First-principles data

Task: estimate the PW6B95-D3(BJ)//ωB97X-D3(BJ) result for the gas-phase ligand exchange RuOF4 + SiCl4 → RuOClF3 + SiCl3F (remark: not checked against measurements).
Answer: reaction enthalpy at 298 K -93.9 kJ/mol

Q: What does harmonic transition-state theory on optB88-vdW//rev-vdW-DF2 give for Si3H8* scission to SiH3SiHSiH3* + H* on Si-terminated IrSi (011) (axis convention b < a < c) precovered by 8.9 Cl nm⁻² (slab cell with a surface area of 1.57 nm²) (remark: the same calculation in rev-vdW-DF2 missed its lab check on clean surfaces' barriers; the layer rearranges into a higher form than its reference, and a lower one may exist)?
A: The log10 of the backward rate constant in s⁻¹ (300 °C, per site at unit coverages) is 3.2.

Task: estimate the DFT (r2SCAN) result for an O vacancy with Mg in place of Hf beside it near the interface of monoclinic HfO2(001) on amorphous SiO2 (interface 1, 0.2 Å deep in the monoclinic HfO2) (remark: one site in one model; a nearby site is lower; a lower state of another sort isn't counted; the same calculation in HSE06 missed its lab check).
Answer: transition level above valence band of monoclinic HfO2 (0/-2) 3.18 eV

Q: What does CCSD(T)//ωB97X-D3(BJ) give for the HfCl3(CO)⁻ + Cl dissociation channel of electron attachment to an isolated HfCl4(CO) molecule (remark: not checked against measurements)?
A: The thermochemical threshold energy at 0 K is 2.62 eV.

Q: What does G0W0@ωB97X-D3(BJ)//ωB97X-D3(BJ) give for gaseous Ir(dmae) (name: (2-dimethylaminoethoxo)iridium) (remark: not checked against measurements)?
A: The binding energy of occupied level 13 (counted from the highest, with levels of like energy grouped) is 15.0 eV, the binding energy of occupied level 14 (counted from the highest, with levels of like energy grouped) is 15.4 eV, the binding energy of occupied level 15 (counted from the highest, with levels of like energy grouped) is 16.5 eV, the binding energy of occupied level 16 (counted from the highest, with levels of like energy grouped) is 17.2 eV, the binding energy of occupied level 17 (counted from the highest, with levels of like energy grouped) is 19.7 eV and the binding energy of occupied level 18 (counted from the highest, with levels of like energy grouped) is 21.4 eV.

Q: What does DFT (r2SCAN) give for a platinum dopant on an aluminum site in aluminum nitride (spin-polarized, total moment 3 μB at charge state 0 and 2 μB at charge state -1)?
A: The mass-weighted displacement ΔQ between the charge states (0/-1) is 3.13 amu^½ Å and the largest displacement of an atom between the charge states (0/-1) is 0.20 Å.

Task: estimate the transition-state theory on PBEsol result for a single Si adatom on Ir(110) (remark: the same calculation in r2SCAN+rVV10 missed its lab check on barriers; the prefactor is assumed, and may be tenfold off).
Answer: rate per path of exchange with a surface atom (25 °C) 1.5e-07 s⁻¹, rate per path of exchange with a surface atom (100 °C) 0.0011 s⁻¹, rate per path of exchange with a surface atom (250 °C) 27 s⁻¹ and rate per path of exchange with a surface atom (400 °C) 7500 s⁻¹

Task: estimate the DFT (r2SCAN) result for Cd_{i} diffusion in zirconium nitride [Fm-3m] (remark: not checked against measurements).
Answer: migration barrier (in all three dimensions) 2.12 eV, solution energy at the highest saddle (against bulk Cd) 13.73 eV, energy of the true interstitial above the lowest form, where it takes a host atom's site 1.31 eV and migration barrier as a true interstitial, never resting on a host atom's site 0.81 eV

Task: estimate the r2SCAN+rVV10 result for wurtzite ZnS doped with 33.3% Mg on the cation sites (relaxed lattice parameters and positions (zero stress), one Zn32Mg16S48 SQS, no configurational averaging).
Answer: effective coordination number of Zn 4.0, mean bond length of Zn 2.337 Å, effective coordination number of Mg 4.0, mean bond length of Mg 2.425 Å, effective coordination number of S 4.0 and mean bond length of S 2.363 Å

Task: estimate the r2SCAN+rVV10 result for a freestanding (001)-oriented tetragonal Hf0.5Zr0.5O2 (P42/nmc) thin film with a thickness of 4 cation layers (indices based on a 3.6 × 3.6 × 5.2 Å unit cell, alternating Hf/Zr layers, 2 substitution(s) of 2 F for one O per 26 Å² on each side) (remark: not checked against measurements; the film left that phase as it relaxed, and what it became depends on the search; the bare film is only metastable).
Answer: energy change from the bare film (per O replaced by 2 F, taking up HF and giving off H2O, negative if favorable) -2.464 eV

Task: estimate the RPBE//rev-vdW-DF2 result for the reaction Hf(CH3)2Cp2* → Hf(CH3)2(Cp)* + (Cp)* on Hf/N-terminated HfN(100) (remark: the saddle is mainly another motion than the bond's breaking).
Answer: energy of the transition state relative to the gas-phase reactant 1.87 eV

Q: What does HSE06//r2SCAN+rVV10 give for the removal of one surface atom as GeBr4(g) on H-terminated Ge(110) (one H per top Ge atom) with 8.8 H per nm² replaced by Br (1.36 nm² slab cell) (remark: not checked against measurements; a rebuilt layer, which a real surface needn't reach; an upper bound)?
A: The removal energy (at the easiest site found, with any ligands taken from the surface) is 2.61 eV.